First-principles data

- Ta_6 on graphene, minimum-energy configuration found, non-reacted with the surface: GGA-PBEsol (remark: the same calculation in r2SCAN+rVV10 missed its lab check) binding energy per atom against isolated adatoms (positive if bound) 3.84 eV, energy to detach one atom as an isolated adatom 4.74 eV, energy per atom relative to the bulk metal 2.90 eV, binding energy per atom against free atoms (positive if bound) 6.03 eV, energy to split into adsorbed clusters of 4 and 2 atoms 6.23 eV, energy to split into adsorbed clusters of 3 and 3 atoms 5.76 eV
- Ir_n cluster (n = 2) on Si$_{0.5}$Ge$_{0.5}$(100)-(2×1) precovered with one H per dimerized surface atom, most stable isomer identified, with any surface reaction: GGA-PBEsol (remark: the same calculation in r2SCAN+rVV10 missed its lab check; it reacts with the surface, and a lower structure may well be missing) binding energy per atom against isolated adatoms (positive if bound) 0.87 eV, energy per atom relative to the bulk metal 0.89 eV, binding energy per atom against free atoms (positive if bound) 7.49 eV
- adsorbed iridium cluster of 4 atoms on single-layer WSe$_2$, minimum-energy configuration found, non-reacted with the surface: r²SCAN+rVV10 (remark: this method missed its lab check) binding energy per atom against isolated adatoms (positive if bound) 1.55 eV, energy to detach one atom as an isolated adatom 2.47 eV, energy per atom relative to the bulk metal 3.49 eV, binding energy per atom against free atoms (positive if bound) 4.08 eV
- supported In_2 cluster on bare ZrN(100), minimum-energy configuration found, non-reacted with the surface: GGA-PBEsol (remark: the same calculation in r2SCAN+rVV10 missed its lab check) binding energy per atom against isolated adatoms (positive if bound) 0.32 eV, energy to detach one atom as an isolated adatom 0.65 eV, binding energy per atom against free atoms (positive if bound) 2.69 eV
- a 2-atom Mo cluster on α-cristobalite SiO2(101) with 4.9 F per nm², lowest form found, unreacted with the surface: HSE06+D3(BJ)//r²SCAN+rVV10 (remark: the same calculation in r2SCAN+rVV10 missed its lab check; rests on an intact structure that is metastable against reacting with the surface) binding energy per atom against isolated adatoms (positive if bound) 1.14 eV, energy to detach one atom as an isolated adatom 2.28 eV
- adsorbed Al cluster of size n = 6 on Al(111), minimum-energy configuration found, non-reacted with the surface: r²SCAN+rVV10 (remark: this method missed its lab check; a larger cell may hold a lower, longer shape) binding energy per atom against isolated adatoms (positive if bound) 0.52 eV, energy to detach one atom as an isolated adatom 0.72 eV, energy per atom relative to the bulk metal 0.35 eV, binding energy per atom against free atoms (positive if bound) 3.39 eV, energy to split into adsorbed clusters of 4 and 2 atoms 1.03 eV, energy to split into adsorbed clusters of 3 and 3 atoms 0.98 eV
- supported Ru_2 cluster on bare RuAl(110), minimum-energy configuration found, non-reacted with the surface: r²SCAN+rVV10 (remark: this method missed its lab check; the program warned about an electronic state; the slab's magnetism may be an artefact) binding energy per atom against isolated adatoms (positive if bound) 0.18 eV, energy to detach one atom as an isolated adatom 0.35 eV, energy per atom relative to the bulk metal 1.41 eV, binding energy per atom against free atoms (positive if bound) 5.26 eV
- supported Ag_4 cluster on bare MgO(100), minimum-energy configuration found, non-reacted with the surface: rev-vdW-DF2 (remark: the same calculation in r2SCAN+rVV10 missed its lab check) binding energy per atom against isolated adatoms (positive if bound) 0.96 eV, energy to detach one atom as an isolated adatom 1.59 eV, energy per atom relative to the bulk metal 1.24 eV, binding energy per atom against free atoms (positive if bound) 1.53 eV, energy to split into adsorbed clusters of 2 and 2 atoms 0.74 eV
- supported Co_3 cluster on bare RuO$_2$(110), minimum-energy configuration found, non-reacted with the surface: GGA-PBEsol (remark: the same calculation in r2SCAN+rVV10 missed its lab check; rests on an intact structure that is metastable against reacting with the surface; the slab's magnetism may be an artefact) binding energy per atom against isolated adatoms (positive if bound) 0.51 eV, energy to detach one atom as an isolated adatom 1.14 eV, energy per atom relative to the bulk metal 1.28 eV, binding energy per atom against free atoms (positive if bound) 4.54 eV
- a 3-atom In cluster on Cu(111), lowest form found, unreacted with the surface: GGA-PBEsol (remark: the same calculation in r2SCAN+rVV10 missed its lab check) binding energy per atom against isolated adatoms (positive if bound) 0.04 eV, energy to detach one atom as an isolated adatom 0.11 eV, binding energy per atom against free atoms (positive if bound) 2.96 eV
- Au_3 on clean β-Mo$_2$N(001), minimum-energy configuration found, non-reacted with the surface: GGA-PBEsol (remark: the same calculation in r2SCAN+rVV10 missed its lab check; the flat form isn't level) binding energy per atom against isolated adatoms (positive if bound) -0.20 eV, energy to detach one atom as an isolated adatom 1.20 eV, energy per atom relative to the bulk metal -0.04 eV, binding energy per atom against free atoms (positive if bound) 3.77 eV
- Ta3 cluster adsorbed on the bare TiN(111) surface with Ti termination, minimum-energy configuration found, non-reacted with the surface: r²SCAN+rVV10 (remark: this method missed its lab check; the program warned about an electronic state; the slab's magnetism may be an artefact) binding energy per atom against isolated adatoms (positive if bound) 0.75 eV, energy to detach one atom as an isolated adatom 1.21 eV
- supported Ta_6 cluster on bare TaC(100), minimum-energy configuration found, non-reacted with the surface: r²SCAN+rVV10 (remark: this method missed its lab check; a larger cell may hold a lower, longer shape; the program warned about an electronic state) binding energy per atom against isolated adatoms (positive if bound) 1.86 eV, energy to detach one atom as an isolated adatom 2.77 eV, energy per atom relative to the bulk metal 1.22 eV, binding energy per atom against free atoms (positive if bound) 7.09 eV, energy to split into adsorbed clusters of 4 and 2 atoms 2.34 eV
- ruthenium cluster containing 5 atoms, supported on cobalt(0001), minimum-energy configuration found, non-reacted with the surface: RPBE (remark: the same calculation in r2SCAN+rVV10 missed its lab check) binding energy per atom against isolated adatoms (positive if bound) 0.57 eV, energy to detach one atom as an isolated adatom 0.61 eV, energy per atom relative to the bulk metal 1.22 eV, binding energy per atom against free atoms (positive if bound) 4.75 eV, energy to split into adsorbed clusters of 3 and 2 atoms 1.48 eV
- a 6-atom Bi cluster on monolayer MoS2, lowest form found, unreacted with the surface: GGA-PBEsol (remark: the same calculation in r2SCAN+rVV10 missed its lab check) binding energy per atom against isolated adatoms (positive if bound) 2.13 eV, energy to detach one atom as an isolated adatom 2.63 eV, binding energy per atom against free atoms (positive if bound) 2.46 eV, energy to split into adsorbed clusters of 4 and 2 atoms 1.48 eV, energy to split into adsorbed clusters of 3 and 3 atoms 2.60 eV
- W_6 on clean β-Si$_3$N$_4$(0001), minimum-energy configuration found, non-reacted with the surface: GGA-PBEsol (remark: the same calculation in r2SCAN+rVV10 missed its lab check; rests on an intact structure that is metastable against reacting with the surface; the surface is metastable, as it has a lower form) binding energy per atom against isolated adatoms (positive if bound) -0.04 eV, energy per atom relative to the bulk metal 1.76 eV, binding energy per atom against free atoms (positive if bound) 7.38 eV, energy to split into adsorbed clusters of 4 and 2 atoms -1.00 eV, energy to split into adsorbed clusters of 3 and 3 atoms -1.39 eV
- supported Ti_2 cluster on bare InP(110), most stable isomer identified, with any surface reaction: rev-vdW-DF2 (remark: the same calculation in r2SCAN+rVV10 missed its lab check; an atom lies within the surface; it reacts with the surface, and a lower structure may well be missing) binding energy per atom against isolated adatoms (positive if bound) 0.30 eV, energy per atom relative to the bulk metal 0.30 eV, binding energy per atom against free atoms (positive if bound) 5.09 eV
- a 3-atom Ti cluster on bare wurtzite ZnO(10-10), lowest form found, including any reaction with the surface: r²SCAN+rVV10 (remark: this method missed its lab check; it reacts with the surface, and a lower structure may well be missing) binding energy per atom against isolated adatoms (positive if bound) 0.19 eV, energy per atom relative to the bulk metal -2.01 eV, binding energy per atom against free atoms (positive if bound) 6.89 eV
- Pt_3 on clean tetragonal W$_2$N(001) (β-Mo$_2$N structure), minimum-energy configuration found, non-reacted with the surface: r²SCAN+rVV10 (remark: this method missed its lab check; a much lower form may have been missed; rests on an intact structure that is metastable against reacting with the surface; the slab's magnetism may be an artefact; the surface is metastable, as it has a lower form; the flat form isn't level) binding energy per atom against isolated adatoms (positive if bound) -0.28 eV, energy to detach one atom as an isolated adatom 0.50 eV, energy per atom relative to the bulk metal -0.20 eV, binding energy per atom against free atoms (positive if bound) 6.31 eV
- rhodium cluster containing 2 atoms, supported on tantalum(110), minimum-energy configuration found, non-reacted with the surface: r²SCAN+rVV10 (remark: this method missed its lab check) binding energy per atom against isolated adatoms (positive if bound) -0.09 eV, energy to detach one atom as an isolated adatom -0.17 eV, energy per atom relative to the bulk metal -0.88 eV, binding energy per atom against free atoms (positive if bound) 6.67 eV
- Mo_3 cluster on OH/H-terminated Si(100)-(2×1) (one OH and one H per dimer, all OH on the same side of the dimer row), most stable isomer identified, with any surface reaction: r²SCAN+rVV10 (remark: this method missed its lab check; an atom lies within the surface; includes the cost of raising sunken adatoms to the surface; it reacts with the surface, and a lower structure may well be missing) binding energy per atom against isolated adatoms (positive if bound) 1.07 eV
- a 2-atom Al cluster on bare GaAs(110), lowest form found, unreacted with the surface: HSE06+D3(BJ)//r²SCAN+rVV10 (remark: the same calculation in r2SCAN+rVV10 missed its lab check; the flat form isn't level) binding energy per atom against isolated adatoms (positive if bound) 0.31 eV, energy to detach one atom as an isolated adatom 0.63 eV, binding energy per atom against free atoms (positive if bound) 2.62 eV
- a 6-atom Al cluster on Rh(111), lowest form found, unreacted with the surface: r²SCAN+rVV10 (remark: this method missed its lab check; a larger cell may hold a lower, longer shape; the program warned about an electronic state; the slab's magnetism may be an artefact) binding energy per atom against isolated adatoms (positive if bound) 0.22 eV, energy to detach one atom as an isolated adatom 0.45 eV, energy per atom relative to the bulk metal -1.23 eV, binding energy per atom against free atoms (positive if bound) 4.97 eV, energy to split into adsorbed clusters of 4 and 2 atoms 0.69 eV, energy to split into adsorbed clusters of 3 and 3 atoms 0.42 eV
- titanium cluster containing 5 atoms, supported on iridium(111), minimum-energy configuration found, non-reacted with the surface: RPBE (remark: the same calculation in r2SCAN+rVV10 missed its lab check) binding energy per atom against isolated adatoms (positive if bound) -0.48 eV, energy to detach one atom as an isolated adatom -0.85 eV, energy per atom relative to the bulk metal -0.80 eV, binding energy per atom against free atoms (positive if bound) 5.62 eV, energy to split into adsorbed clusters of 3 and 2 atoms -1.12 eV